Calculated properties

r²SCAN+rVV10//rev-vdW-DF2 run on dissociation of adsorbed CH3NH into adsorbed CH2NH and an adsorbed H atom on Al-terminated γ-TiAl(110) (remark: the same calculation in rev-vdW-DF2 missed its lab check; the slab's lower magnetic state isn't used) finished: barrier height from the adsorbed reactant to the transition state = 1.52 eV
optB88-vdW//rev-vdW-DF2 run on surface reaction CH3OH_ads → CH3_ads + OH_ads on Rh(111) with a Cl precoverage of 6.0 × 10¹⁴ atoms/cm², lateral cell area: 1.01 nm² (remark: the same calculation in rev-vdW-DF2 missed its lab check on clean surfaces' barriers) finished: barrier height from the adsorbed reactant to the transition state = 1.89 eV, reverse activation energy relative to the separately adsorbed products = 1.60 eV, transition-state energy referenced to the vapor-phase reactant = 1.04 eV, transition-state energy relative to that on the clean surface, both referenced to the gas phase = -0.09 eV
optB88-vdW//rev-vdW-DF2 run on reaction Ru(cyclo[C(CH2CH2)CHCHCHCH])(dmpd)* → Ru(dmpd)* + cyclo[C(CH2CH2)CHCHCHCH]* on Ru(10-11), dmpd: 2,4-dimethylpentadienyl (remark: the same calculation in rev-vdW-DF2 missed its lab check) finished: barrier height from the adsorbed reactant to the transition state = 0.24 eV
RPBE//rev-vdW-DF2 run on reaction Ti(CH3C(CH2)CH3)CpCl2* → TiCpCl2* + CH3C(CH2)CH3* on Al-terminated Al3Ti(110) (remark: the barrier may be far too high, as the path may not begin at the reactant's lowest pose; the top lies below the separated reactants or products) finished: barrier height from the adsorbed reactant to the transition state = -0.31 eV
rev-vdW-DF2 run on SiH2N(CH3)2(a) → SiHN(CH3)2(a) + H(a) on the Si-terminated (110) face of Mo3Si (remark: this method missed its lab check; the top lies below the separated reactants or products) finished: barrier height from the adsorbed reactant to the transition state = 0.29 eV
RPBE//rev-vdW-DF2 run on the reaction SiF3N(CH3)2* → SiF2N(CH3)2* + F* on Mo/Si-terminated tetragonal MoSi2(110) (remark: DFT didn't follow the whole path; the reactant is unbound in this method, so this means little) finished: barrier height from the adsorbed reactant to the transition state = 0.60 eV
optB88-vdW//rev-vdW-DF2 run on the reaction CH3NC(CH3)NCH* → CH3NC(CH3)NC* + H* on Al/Ni-terminated NiAl(110) (remark: the same calculation in rev-vdW-DF2 missed its lab check) finished: barrier height from the adsorbed reactant to the transition state = 0.93 eV
rev-vdW-DF2 run on the reaction cyclo[CH2CH2CH2CH2CHCH]* → cyclo[CH2CH2CH2CHCHCH]* + H* on Si-terminated C49-TiSi2(021) (axes a < c < b) (remark: this method missed its lab check) finished: barrier height from the adsorbed reactant to the transition state = 1.08 eV, transition-state energy referenced to the vapor-phase reactant = -0.11 eV
rev-vdW-DF2 run on SiHCH3* → CH3* + SiH* on Co/Si-terminated CoSi(100) (remark: this method missed its lab check) finished: barrier height from the adsorbed reactant to the transition state = 0.99 eV
RPBE//rev-vdW-DF2 run on CHCHCHCC(ads) → CHCHCH(ads) + C2(ads) on CoSi2(111) with Si termination finished: barrier height from the adsorbed reactant to the transition state = 1.24 eV
optB88-vdW//rev-vdW-DF2 run on reaction cyclo[C(CH2CH3)CH2CH2CHCH]* → EtCpH* + H* on Ir(211), EtCpH: 1-ethylcyclopentadiene (remark: the same calculation in rev-vdW-DF2 missed its lab check) finished: barrier height from the adsorbed reactant to the transition state = 0.27 eV
rev-vdW-DF2 run on Ir(CH2CHCH2)3* → Ir(CH2CHCH2)2* + CH2CHCH2* on Al/Ir-terminated IrAl(110) (remark: this method missed its lab check; only an estimate, as no saddle converged) finished: barrier height from the adsorbed reactant to the transition state = 0.74 eV, transition-state energy referenced to the vapor-phase reactant = 0.01 eV
optB88-vdW//rev-vdW-DF2 run on dissociation of SiBrI3* into SiBrI2* and I* on the Si-terminated TiSi(210) surface (lattice parameters b < c < a) (remark: the same calculation in rev-vdW-DF2 missed its lab check; an adsorbate has partly split; it probably has a faster way to split; further bonds break past the saddle) finished: barrier height from the adsorbed reactant to the transition state = 0.14 eV
rev-vdW-DF2 run on the reaction cyclo[C(CH2)CHCHCHCHCH]* → cyclo[C(CH)CHCHCHCHCH]* + H* on Mo(110) (remark: this method missed its lab check) finished: barrier height from the adsorbed reactant to the transition state = 0.80 eV
optB88-vdW//rev-vdW-DF2 run on SiFI* -> SiF* + I* on RhSi(011) with the MnP structure, Si-terminated, in the b < a < c setting (remark: the same calculation in rev-vdW-DF2 missed its lab check) finished: barrier height from the adsorbed reactant to the transition state = 0.38 eV
RPBE//rev-vdW-DF2 run on the reaction Mo((CH3)3CN)2(N(CH3)2)2(NH3)* → Mo((CH3)3CN)2(N(CH3)2)(NH3)* + N(CH3)2* on Mo/N-terminated β-Mo2N(001) (remark: the program warned about an electronic state) finished: barrier height from the adsorbed reactant to the transition state = 0.51 eV
RPBE//rev-vdW-DF2 run on the reaction CH3CCHCCH2* → CH2CCHCCH2* + H* on Ni/Si-terminated NiSi(111) finished: barrier height from the adsorbed reactant to the transition state = 1.22 eV
optB88-vdW//rev-vdW-DF2 run on AlH2I(a) → AlH2(a) + I(a) on CoAl(110)-Al/Co (remark: the same calculation in rev-vdW-DF2 missed its lab check; the saddle is mainly another motion than the bond's breaking) finished: barrier height from the adsorbed reactant to the transition state = 0.78 eV, transition-state energy referenced to the vapor-phase reactant = -2.66 eV
rev-vdW-DF2 run on loss of one H atom from adsorbed BH2Cl to the Cu(111) surface, leaving BHCl* and H* (remark: this method missed its lab check) finished: barrier height from the adsorbed reactant to the transition state = 0.56 eV, transition-state energy referenced to the vapor-phase reactant = -0.45 eV
rev-vdW-DF2 run on RuH(PF3)3(ads) → RuH(PF3)2(ads) + PF3(ads) on RuAl(100) with Al termination (remark: this method missed its lab check; only an estimate, as no saddle converged) finished: barrier height from the adsorbed reactant to the transition state = 0.65 eV
r²SCAN+rVV10//rev-vdW-DF2 run on Al(C2H5)2* → Al(C2H5)* + C2H5* on Al/Rh-terminated RhAl(110) (remark: the same calculation in rev-vdW-DF2 missed its lab check) finished: barrier height from the adsorbed reactant to the transition state = 0.22 eV
r²SCAN+rVV10//rev-vdW-DF2 run on surface reaction HCl_ads → Cl_ads + H_ads on the Si termination of IrSi(011) (cell parameters b < a < c) (remark: the same calculation in rev-vdW-DF2 missed its lab check) finished: barrier height from the adsorbed reactant to the transition state = 0.08 eV, transition-state energy referenced to the vapor-phase reactant = -0.31 eV
r²SCAN+rVV10//rev-vdW-DF2 run on the reaction C2H4* → 2 CH2* on Ru/Si-terminated CsCl-type RuSi(110) (remark: the same calculation in rev-vdW-DF2 missed its lab check) finished: barrier height from the adsorbed reactant to the transition state = 2.14 eV, transition-state energy referenced to the vapor-phase reactant = 1.05 eV
rev-vdW-DF2 run on CHNH2(a) → CHNH(a) + H(a) on the Al-terminated (110) face of Al3Ta (remark: this method missed its lab check) finished: barrier height from the adsorbed reactant to the transition state = 1.37 eV
RPBE//rev-vdW-DF2 run on the reaction NiO(CH2CHCH2)* → Ni(CH2CHCH2)* + O* on Ni(111) (remark: the saddle has no imaginary mode on a rigid slab) finished: barrier height from the adsorbed reactant to the transition state = 0.41 eV
RPBE//rev-vdW-DF2 run on dissociation of Al(Me-amd)I* into Al(Me-amd)* and I* on Al/Sc-terminated Al3Sc(111), Me-amd: N,N'-dimethylacetamidinate (remark: the top lies below the separated reactants or products) finished: barrier height from the adsorbed reactant to the transition state = -0.01 eV